Calculated properties

Compound; Case; Theory; Remark; Log10 of the forward rate constant in s⁻¹ (200 °C); Log10 of the forward rate constant in s⁻¹ (300 °C); Log10 of the forward rate constant in s⁻¹ (400 °C); Log10 of the backward rate constant in s⁻¹ (300 °C, per site at unit coverages)
reaction Ru(CH3NC(CH2)NCH3)(Me-amd)* → Ru(Me-amd)* + CH3NC(CH2)NCH3* on Ru(10-11); Me-amd: N,N'-dimethylacetamidinate; harmonic transition-state theory on r²SCAN+rVV10//rev-vdW-DF2; "the same calculation in rev-vdW-DF2 missed its lab check on barriers; no saddle was found on the path"; -4.4; -1.0; 1.4; 0.3